At the PET-OMat-S (machine-learned potential) level, SrAgAuSiTe₃Se (space group No. 1) (remark: doubtful: the cell and its end members may not have kept one structure) shows an energy relative to the composition-weighted average of SrAg₂SiTe₃Se and SrAu₂SiTe₃Se in their P1 forms of -2.136 meV per atom.